DFT results

Q: What does r²SCAN+rVV10 give for the etch reaction CaO(s) + 2 HCl(g) + CO(g) → CaCl2(CO)(g) + H2O(g) of CaO(s) (Fm-3m)?
A: The energy change of the overall reaction per etched atom is 0.55 eV.

Task: estimate the r2SCAN result for a Ga atom (bonded to 4 O; 3.31 Å from the defect) at interstitial H (charge -1; as H on metal; nearest metals Zn at 1.7 Å, Zn at 1.7 Å, Zn at 2.8 Å, Zn at 3.1 Å and Ga at 3.2 Å) in non-crystalline Ga-Zn oxide of metal composition Ga:Zn = 1:1 (remark: such values missed their lab check; a learned potential made the glass; usually not the lowest form at this charge).
Answer: gallium-71 quadrupolar coupling C_Q -4.5 MHz and EFG asymmetry parameter η 0.66

Q: What does HSE06 give for a Ge vacancy with added H near the interface of pseudomorphic Si0.5Ge0.5 on Si(001) (3.5 Å into the Si0.5Ge0.5 from interface 1) (remark: one site in one model; not checked against measurements)?
A: The binding energy of H (positive for bound) referenced to the H interstitial 8.1 Å deep in Si₀.₅Ge₀.₅, E_F at midgap of Si₀.₅Ge₀.₅ is 2.01 eV and the energy to release H into an interstitial site 8.1 Å into Si₀.₅Ge₀.₅, Fermi level at the Si₀.₅Ge₀.₅ conduction-band minimum is 1.38 eV.

Q: What does r²SCAN+rVV10//rev-vdW-DF2 give for the reaction Ni(CH2CHCH)(Cp)* → Ni(Cp)* + CH2CHCH* on Al-terminated Ni2Al3(10-11) (remark: the same calculation in rev-vdW-DF2 missed its lab check)?
A: The intrinsic activation energy of the surface step, from the adsorbed reactant is 0.13 eV.

Task: estimate the PBE0-D3(BJ)//ωB97X-D3(BJ) result for the gas-phase dissociative electron attachment e⁻ + Co(NH2)(cod) → Co(cod)⁻ + NH2 (cod: 1,5-cyclooctadiene) (remark: not checked against measurements; a ground state's spin is unsure).
Answer: E_th (thermochemical, 0 K) 3.06 eV

Q: What does r²SCAN+rVV10 give for the etch step (*Si)2(*SiCl)GeCl + HCl(g) → (*Si)(*SiCl)GeCl2 + *SiH (HCl breaking the Ge-Si back bond) on (100)-oriented Si₀.₅Ge₀.₅ with a 2×1 surface whose dimer atoms each carry one Cl (Ge site with initial bond lengths Ge-Cl 2.16 Å and Ge-Si 2.40, 2.41, 2.46 Å, breaking the 2.41 Å bond, 1.22 nm² cell) (remark: one random arrangement of the alloy)?
A: The dipole change Δμ per cell along the outward surface normal (TS minus starting surface) is 0.00 e Å, the q_Hirshfeld(reacting Si, TS) is -0.04 e, the q_Hirshfeld(reacting Ge, TS) is 0.17 e, the q_Hirshfeld(reacting Cl, TS) is -0.01 e, the q_Hirshfeld(reacting H, TS) is 0.01 e and the change in surface-normal dipole per cell with products adsorbed vs. the pre-reaction surface (outward positive) is -0.04 e Å.

Q: What does HSE06 give for substitutional Cd on the Si site (Cd_Si) in 4H-SiC (P6₃mc, hexagonal) (4H, q = 0, S = 1, Si(h) site, approx. Cs symmetry) (remark: such values missed their lab check; not corrected for spin contamination; values under 150 MHz may be the supercell's)?
A: The spin-spin contribution to the zero-field splitting D is 1681 MHz and the magnitude of the transverse zero-field splitting from dipolar spin-spin coupling alone is 57 MHz.

Task: estimate the harmonic transition-state theory on RPBE//rev-vdW-DF2 result for the reaction AlH3(N(CH3)3)* → AlH2(N(CH3)3)* + H* on Al-terminated D023-ZrAl3(110) (remark: only an estimate, as no saddle converged).
Answer: log10(k_f/s⁻¹) at 200 °C 12.1, log10(k_f/s⁻¹) at 300 °C 12.2, log10(k_f/s⁻¹) at 400 °C 12.3, log10 of the reverse reaction rate per site in s⁻¹ at unit coverages and 300 °C 10.9 and log10 of the fraction of gas-phase collisions with the surface that lead to reaction at 300 °C 0.0

Task: estimate the PBEsol result for boundary diffusion of N along the Σ13 (431)[1̄11] symmetric tilt GB in body-centered cubic Mo (remark: the same calculation in r2SCAN missed its lab check).
Answer: segregation energy relative to the most stable site in bulk Mo (negative = favourable) -1.66 eV

Task: estimate the r2SCAN result for a free-standing 1.28 nm thick (0001) film of WC (P-6m2) (9 atomic layers, both faces W-terminated, with 6.8 O atoms/nm² adsorbed in an ordered layer on the top face, 300 K, current along [1-100]) (remark: not checked against measurements).
Answer: ballistic conductance per unit width 5.69 G₀/nm, ballistic Landauer conductance per cross-sectional area G/A 0.345 ×10¹⁵ S/m², ballistic conductance per area normalized to the bulk value 1.31, conductivity relative to bulk at the same constant relaxation time 1.28 and G_bal/G_bal,clean along the same crystal direction 0.876

Q: What does HSE06 give for monoclinic P21/c Hf₀.₅Zr₀.₅O₂ with 12.5% cation-site Ho doping and 3.12% of O sites vacant for charge compensation (cell and ions relaxed to zero stress, single Hf₁₄Zr₁₄Ho₄O₆₂ SQS cell) (remark: not checked against measurements; 4f levels left out)?
A: The calculated energy gap (counting any defect levels) is 5.21 eV.

Q: What does PBEsol ΔSCF on r²SCAN+rVV10 geometries give for a Hf atom (bonded to 3 N, H and C, and to Ta of the surface) of intact adsorbed HfCp(NMe2)3 on clean (110) surface of tantalum (θ = 0.81 nm⁻²) (remark: its lab check passed, but had no case like this; partly dissociated, with a bond stretched by over 18%; its calibration, in a metal, may not carry over; less sure for a transition metal in a compound)?
A: The Hf 4f7/2 core-level binding energy relative to E_F (calibrated against one experimental peak) is 15.00 eV.

Q: What does r²SCAN ΔSCF on r²SCAN+rVV10 geometries give for a C atom (in C4H10O2Sb; bonded to 3 H and C; one of 2 alike) of the adsorbed product of the step O-H* + Sb(OEt)3 → O-Sb(OEt)2* + EtOH on SiO₂(101) (α-cristobalite, single SiOH: 4.9 nm⁻²) (θ = 0.61 nm⁻²) (remark: not checked against measurements; the product may have lower forms)?
A: The initial-state part of the C 1s shift (relative to C bonded to 3 H and C in gaseous Sb(OEt)3) is 0.16 eV.

Q: What does r2SCAN give for Mnᵢ diffusion in niobium boride (NbB₂) (P6/mmm, hexagonal) (remark: not checked against measurements; the ideal crystal is unstable in this method)?
A: The E_m along [100] is 1.72 eV, the E_m in the (001) plane is 1.75 eV, the activation energy for migration in three dimensions is 2.64 eV, the dissolution energy of Mn at the rate-limiting saddle point (reference: bulk manganese) is 7.76 eV, the energy of the true interstitial relative to the lowest-energy configuration, in which it occupies a host site is 1.55 eV and the migration barrier for purely interstitial diffusion, without occupying a host lattice site is 0.21 eV.

Q: What does r2SCAN give for an Y–Zn defect pair (Y_Al–Zn_Al) in wurtzite AlN (most stable geometry for each charge state) (remark: not checked against measurements)?
A: The ΔV_rel (q = +1, E_F = E_V) is 15.5 Å³, the relaxation volume of the defect with charge +1, electron chemical potential at the CBM is 22.2 Å³, the biaxial strain coefficient of the formation energy ((001) plane, tensile strain positive) in charge state +1, Fermi energy at the valence-band maximum is -290 meV/%, the dE_f/dε for uniaxial stress ∥ [100] (ε > 0 in tension, q = +1, E_F = E_VBM, min. over orientations) is -132 meV/% and the max. dE_f/dε over orientations (uniaxial stress ∥ [100], tensile ε > 0, q = +1, E_F = E_VBM) is -66 meV/%.

Task: estimate the r²SCAN + T-matrix and Boltzmann transport result for substitutional Fe on the Ga site (Fe_Ga) in monoclinic Ga₂O₃ (Ga octahedral site, q=+1, 2 unpaired spins, no phonon scattering by free carriers, 1E20 cm-3, average over directions) (remark: this method missed its lab check on dopants that give free carriers; leaves out scattering by the defect's spin or reorientation; the change in the bonds probably reaches beyond the atoms calculated).
Answer: lattice thermal conductivity at room temperature with defect scattering from the mass difference only 18.7 W m-1 K-1